DFT results

| Compound | Space group | System | Method | Remark | Result |
|---|---|---|---|---|---|
| GaAsO4 | Cmcm | - | HSE06 | - | calculated direct band gap 4.18 eV |
| orthorhombic LiHf3NiPd2AlSn2 | Imm2, No. 44 | - | r²SCAN | - | net magnetic moment μ 0.0 Bohr magnetons per atom |
| TiO(SeO3) | Pnma | - | HSE06 | - | calculated direct band gap 4.11 eV |
| Na4Sn3GeP4 | R3m | (01-15) surface | r2SCAN+rVV10 | may be polar | surface energy per unit area 0.7 J/m² |